ordered Ge0.5Si0.5O2 in No. 4, under 2 GPa; r2SCAN; electron effective mass 0.52 mₑ
YScInN3 in No. 156; r2SCAN; electron effective mass 0.50 mₑ
Cs2CdSnBr5Cl in No. 38, under 2 GPa; PBEsol (remark: doubtful: the gap is so narrow that the bands may be inverted); electron effective mass 0.27 mₑ
ordered W0.75Mo0.25S1.5Te0.5 in No. 6; PBE+D3(BJ); electron effective mass 0.60 mₑ
AlBN2 in No. 8, biaxially strained by +1% in the (001) plane; PBE; electron effective mass 0.76 mₑ
InGaAl2Sb4 in P1, P1 order with 58% unlike pairs; revTPSS; electron effective mass 0.04 mₑ
Rb4SnPtBr12 in No. 164; PBEsol; electron effective mass 0.48 mₑ
ordered CsGeCl1.5Br1.5 in No. 8; LDA (remark: doubtful: the gap is so narrow that the bands may be inverted); electron effective mass 0.08 mₑ
Zr3Si3N8 in No. 146; BLYP; electron effective mass 1.00 mₑ
ScAgS2 in No. 160; PBEsol; electron effective mass 0.65 mₑ
WO2F2 in No. 26, biaxially strained by -2% in the (100) plane; rev-vdW-DF2 (remark: doubtful); electron effective mass 0.58 mₑ
InGaSTe in Pm, +0.8% biaxial strain in the (001) plane; AM05 (remark: doubtful: the k-points may have missed a band edge, or a crossing of bands); electron effective mass 0.37 mₑ
LuScTa2O8 in No. 8, [100] axis strained uniaxially by -2%; PBE; electron effective mass 0.97 mₑ
GeSi5C6 in No. 157; GFN1-xTB (tight binding); electron effective mass 0.51 mₑ
Li2NbAsO6 in No. 146; PBE; electron effective mass 1.07 mₑ
Cd2InGaO5 in No. 194; PBE (remark: doubtful: the gap is so narrow that the bands may be inverted); electron effective mass 0.10 mₑ
KBiZr2O6 in Amm2; PBE; electron effective mass 1.00 mₑ
GaAl3As4 in Cm, +4.5% shear strain between [001] and [010]; r2SCAN; electron effective mass 0.17 mₑ
Ga4AlAs5 in I-4, -2.4% biaxial strain in the (001) plane; WC; electron effective mass 0.04 mₑ
defect chalcopyrite CdGa2Te4, +2% (100) biaxial strain, out-of-plane dimension fixed; PW91; electron effective mass 0.11 mₑ
ordered HfGe0.5Si0.5O4 in No. 82; PBEsol; electron effective mass 1.21 mₑ
Cu2Cd3P10 in No. 160, [1-100] axis strained uniaxially by -1%; WC (remark: doubtful); electron effective mass 0.23 mₑ
Ge3Si3N8 in C2, -3% uniaxial strain along [001]; PBEsol; electron effective mass 0.41 mₑ
ordered Sc0.5Ga0.5N in No. 166; revPBE; electron effective mass 0.52 mₑ
ordered In0.5Ga0.5As in No. 115, lattice fixed to that of InGaP2; PBE; electron effective mass 0.03 mₑ
Sr3HfSn2O9 in No. 123; PBEsol; electron effective mass 0.27 mₑ
Ge2HfSiO6 in No. 107, under 6 GPa; r2SCAN; electron effective mass 0.35 mₑ
GeY2Sb2Te7 in No. 156; rev-vdW-DF2; electron effective mass 0.41 mₑ
Zr3Sn3N8 in R3; TASK; electron effective mass 0.34 mₑ
Hf2SnTiO8 in I-42m; r2SCAN (remark: doubtful); electron effective mass 1.62 mₑ
GeSi2N4 in No. 6, under 4.5 GPa; GFN1-xTB (tight binding); electron effective mass 0.91 mₑ
CdSeO4 in Cmcm; PBE+D3; electron effective mass 0.35 mₑ